DFT results

Co2AlSi2 (space group P-3m1), Li substituting for Co, 1 in 12 | optB88-vdW | near-Fermi-level density of states (DOS, window half-width ≈ 0.4 eV): 0.287 states/eV per atom
NbWMo2Se8 (space group Imm2, #44) | HSEsol | near-Fermi-level density of states (DOS, window half-width ≈ 0.4 eV): 0.194 states/eV per atom
TaWS2Se2 (space group R3m, #160) | DFT (LDA) | near-Fermi-level density of states (DOS, window half-width ≈ 0.4 eV): 0.362 states/eV per atom
MnFe3Ni4 (space group P2/m, #10) | DFT (r2SCAN) | near-Fermi-level density of states (DOS, window half-width ≈ 0.4 eV): 0.598 states/eV per atom | spin polarisation in the vicinity of the Fermi level: -48.13 % | largest local spin magnetic moment μ_spin: 3.435 Bohr magnetons
Ba2AgB2O6 (space group C2/m, #12), v_Ag^0 center, 66-atom host supercell | HISS | near-Fermi-level density of states (DOS, window half-width ≈ 0.4 eV): 0.090 states/eV per atom
C40 TaGe2 | DFT-PBEsol | near-Fermi-level density of states (DOS, window half-width ≈ 0.4 eV): 0.321 states/eV per atom | Hill-averaged shear modulus GH: 117.0 GPa | E_Hill: 284.2 GPa | elastic stiffness coefficient c11: 303.8 GPa | elastic stiffness coefficient c12: 82.17 GPa | elastic stiffness coefficient c13: 78.38 GPa
ZrTi5C6 (space group C2/m, #12), v_Ti^0 center (site 2 of 3), 36-atom host supercell | optB88-vdW | near-Fermi-level density of states (DOS, window half-width ≈ 0.4 eV): 0.259 states/eV per atom
IrPt3 (space group Pm-3m, #221), Ni_Ir center, 1/8 substitution | HISS | near-Fermi-level density of states (DOS, window half-width ≈ 0.4 eV): 0.939 states/eV per atom
Ti2TaMo3 (space group P3m1, #156) | DFT (r2SCAN) | near-Fermi-level density of states (DOS, window half-width ≈ 0.4 eV): 0.961 states/eV per atom
LaCu4P3 (space group P4/mmm, #123) | OFR2 | near-Fermi-level density of states (DOS, window half-width ≈ 0.4 eV): 0.365 states/eV per atom
ZrTiCu (space group P4/nmm, #129), Hf_Ti center, 1/8 substitution | HISS | near-Fermi-level density of states (DOS, window half-width ≈ 0.4 eV): 0.425 states/eV per atom
ZrNi2Si2 (space group I4/mmm, #139) | DFT (r2SCAN) | near-Fermi-level density of states (DOS, window half-width ≈ 0.4 eV): 0.576 states/eV per atom
Sr5Si2Bi (space group I4/mcm) | DFT-PBEsol (remark: doubtful: it relaxed to a cell whose proportions differ from the given one's by over 8%) | near-Fermi-level density of states (DOS, window half-width ≈ 0.4 eV): 0.361 states/eV per atom
tetragonal CaSi2, Ba_Ca center, 1/10 substitution | r2SCAN+SOC | near-Fermi-level density of states (DOS, window half-width ≈ 0.4 eV): 0.269 states/eV per atom
SnSi3 (space group Pm), neutral Sn vacancy (site 1 of 3), 24-atom cell | DFT-PBEsol | near-Fermi-level density of states (DOS, window half-width ≈ 0.4 eV): 0.188 states/eV per atom
Hf2Mo2C3Si (space group P3m1, #156), P_C center (site 1 of 6), with 5.56% phosphorus | DFT (r2SCAN) | near-Fermi-level density of states (DOS, window half-width ≈ 0.4 eV): 0.375 states/eV per atom